{"formula": "GaN", "case": "vacancy–Fe complex (VN–FeGa), charge +1, spin 5/2, about Cs symmetry, nucleus: Ga with 3 N at 1.92 Å, 3.23 Å from the atom with the most spin", "xc": "r2SCAN on HSE06 geometries", "remark": "the isotropic part lacks core polarization; in a test radical the isotropic part was over 25% off the all-electron value", "Fermi contact term for ⁶⁹Ga [MHz]": 14.4, "b(⁶⁹Ga) (axial hf term, A∥ = a + 2b) [MHz]": 2.05}
{"formula": "beta-Ga2O3", "sg": "C2/m", "case": "Zn on Ga's site, charge +1, spin 1, on the Ga site with 4 O at a mean 1.84 Å, about Cs symmetry, nucleus: Ga with 6 O at 1.93 to 2.09 Å, 3.36 Å from the atom with the most spin, mean of 2 alike", "xc": "DD-PBE0 on HSE06 geometries", "remark": "the isotropic part lacks core polarization", "Fermi contact term for ⁶⁹Ga [MHz]": -8.96, "b(⁶⁹Ga) (axial hf term, A∥ = a + 2b) [MHz]": 0.20}